DFT results

| Compound | Symmetry | System | Theory | Remark | Surface formation energy [J/m^2] |
|---|---|---|---|---|---|
| SrCuAs (11-20) surface | P6_3/mmc, no. 194 | slab thickness = 4.2 Å | r²SCAN | - | 0.9 |
| InGa3P2As2 (010) surface | Cm, no. 8 | slab thickness = 8.0 Å | PBEsol | - | 0.7 |
| HfZr2Cr2N5 (001) surface | C2/m, no. 12 | slab thickness = 9.8 Å | PBEsol | - | 1.8 |
| BeZnS2 (100) surface | Pna2_1, no. 33 | slab thickness = 6.2 Å | PET-OMAD-S (machine-learned potential) | - | 0.5 |
| Fe3Al4 (100) surface | I4/mmm, no. 139 | slab thickness = 7.4 Å | PBEsol | - | 2.5 |
| ZrTiN (010) surface | C2/m, no. 12 | slab thickness = 9.5 Å | WC | doubtful: it includes the strain energy of another functional's geometry | 2.3 |
| Fe3CoNi3 | R3m | (11-20) surface, 3.7 Å film | MACE-MPA-0 (machine-learned potential) | - | 2.3 |
| Ruddlesden-Popper Ba2SnO4 (100) surface | - | slab thickness = 4.2 Å | rigid-ion Morse (force field) | - | 1.1 |
| Co4Pt5Zn (110) surface | P4/mmm, no. 123 | slab thickness = 7.6 Å | r2SCAN+rVV10 | doubtful: it includes the strain energy of another functional's geometry | 2.4 |
| Ca2MgSbBi (010) surface | Cmc2_1, no. 36 | slab thickness = 8.7 Å | PBEsol | - | 0.6 |
| ZrTa5Mo6 (001) surface | Immm, no. 71 | slab thickness = 13.6 Å | r2SCAN+D3(BJ)+SOC | doubtful: it includes the strain energy of another functional's geometry | 3.4 |
| Mn3Fe3Ni4 (110) surface | P4/mmm, no. 123 | slab thickness = 5.2 Å | r²SCAN | doubtful: it includes the strain energy of another functional's geometry | 1.5 |
| MgPt5Al2 (100) surface | I4/mmm, no. 139 | slab thickness = 6.0 Å | HSE06 | doubtful: it includes the strain energy of another functional's geometry | 1.8 |
| Nb6Cr7 (10-11) surface | R-3m, no. 166 | slab thickness = 4.2 Å | r²SCAN | - | 3.0 |
| L10 FeNi (110) surface | - | slab thickness = 10.5 Å | vdW-DF | doubtful: it includes the strain energy of another functional's geometry | 2.2 |
| Ti3RhZn2 (110) surface | P4mm, no. 99 | slab thickness = 8.8 Å | SevenNet-0 (machine-learned potential) | - | 1.4 |
| CaLaCo4Ge4 (101) surface | P4/mmm, no. 123 | slab thickness = 7.4 Å | r2SCAN+rVV10 | doubtful: it includes the strain energy of another functional's geometry | 1.7 |
| Sn4BiTe5 (110) surface | I4/m, no. 87 | slab thickness = 14.1 Å | PET-MAD-S 1.6 (machine-learned potential) | - | 0.3 |
| La5NiTe2 | Pbam | (010) surface, 6.3 Å film | HSE06 | doubtful: it includes the strain energy of another functional's geometry | 0.7 |
| ZrIrAs (10-10) surface | P-62m, no. 189 | slab thickness = 5.7 Å | PBEsol | doubtful: the cells may differ in a second way, such as a distortion that only some of them made, so their differences needn't come from the stated change | 2.0 |
| PdF4 (100) surface | Fdd2, no. 43 | slab thickness = 6.9 Å | PBEsol | - | 0.9 |
| Sc3Hf2N4 (001) surface | C2/m, no. 12 | slab thickness = 13.4 Å | HISS | doubtful: it includes the strain energy of another functional's geometry | 2.2 |
| FeCu8 (110) surface | I4/mmm, no. 139 | slab thickness = 10.7 Å | PBEsol | not the ground state | 1.8 |
| CuAl11 (100) surface | C2/m, no. 12 | slab thickness = 14.5 Å | N12 | doubtful: it includes the strain energy of another functional's geometry | 1.1 |